Computed values

Formula  Symmetry  Method  Result
rhombohedral Co4TaTi3  #166  r2SCAN  cell volume per atom 13.6 Å3/atom
monoclinic F7Fe4O  #8  r2SCAN+U  on-site magnetic moment m_O -0.17 μB